First-principles data

AcMgHgH (P4/nmm, no. 129) / r²SCAN / shortest Ac–H bond length: 2.59 Å / shortest Mg–Hg bond length: 2.91 Å
TiPdAuZn (F4̄3m, no. 216) / r²SCAN / shortest Pd–Zn bond length: 2.72 Å / shortest Ti–Au bond length: 2.72 Å / shortest Ti–Pd bond length: 2.72 Å